First-principles data

Task: estimate the hybrid DFT (HSE06) result for Ga4AsBi3 [R3m].
Answer: calculated band gap 0.00 eV

Q: What does DFT-PBEsol give for ZrTi2MoZn2 [Cmmm] (-1.5% uniaxial strain along [001])?
A: The calculated band gap is 0.00 eV.